First-principles data

- monoclinic ZrO2 (space group P2_1/c), (Sc_Zr–Ta_Zr) defect complex, charge -1, spin 1/2, about C1 symmetry, nucleus: Zr with 7 O at 2.06 to 2.26 Å, 3.47 Å from the atom with the most spin: HSE06 hybrid DFT (remark: hardly checked against measurements for such a metal; the isotropic part is numerically unsure by about 3 MHz; the isotropic part lacks core polarization) ⁹¹Zr hyperfine interaction tensor eigenvalue closest to zero -4.87 MHz, zirconium-91 principal hyperfine coupling (intermediate in magnitude) -5.15 MHz, zirconium-91 principal hyperfine coupling (largest in magnitude) -6.54 MHz
- HfZrO4 (space group Pc), (Ga_Hf–V_O) defect complex, polar orthorhombic phase, Hf and Zr in alternate (001) planes, charge -2, spin 1/2, on the O site with 2 Hf and 1 Zr at a mean 2.11 Å, about C1 symmetry, nucleus: Zr with 7 O at 2.05 to 2.30 Å, with the most spin: HSE06 hybrid DFT (remark: hardly checked against measurements for such a metal; much of the isotropic part may be the PAW potential's error; the isotropic part is numerically unsure by about 3 MHz; the orbital term is left out, and may be large; the isotropic part lacks core polarization) ⁹¹Zr hyperfine interaction tensor eigenvalue closest to zero 7.15 MHz, zirconium-91 principal hyperfine coupling (intermediate in magnitude) 43.7 MHz, zirconium-91 principal hyperfine coupling (largest in magnitude) 46.2 MHz